Computed values

When gaseous InH2Cl is calculated with ωB97X-D3(BJ), the dipole moment is 2.86 D.

We ran ωB97X-D3(BJ) on gaseous MoHCp2Br and found that its dipole moment is 5.43 D.

We ran ωB97X-D3(BJ) on gaseous PtH(GeH3)(CH3)2(cod) (cod: 1,5-cyclooctadiene) and found that its dipole moment is 4.43 D.

When gaseous RhH(Me-amd)Br(CO) (Me-amd: N,N'-dimethylacetamidinate) is calculated with ωB97X-D3(BJ), the dipole moment is 6.73 D.

We ran ωB97M-V without VV10//ωB97X-D3(BJ) on gaseous YH(NEtMe)2 (name: bis(ethylmethylamido)hydridoyttrium) and found that its dipole moment is 2.05 D.

When gaseous Mn(SiH3)Cp is calculated with ωB97X-D3(BJ), the dipole moment is 2.88 D.

When gaseous IrH(acac)(CH3)(cod) (acac: acetylacetonate, cod: 1,5-cyclooctadiene) is calculated with ωB97X-D3(BJ) (remark: a species has a lower, rearranged form), the dipole moment is 2.14 D.